{"compound": "SrGeTeO6", "space_group": "P312", "system": "temperature: 300", "method": "HSE06", "lattice thermal cond. κ_latt ∥ c (T = 300 K, HSE06, Boltzmann eq.) [W/m·K]": 5.49}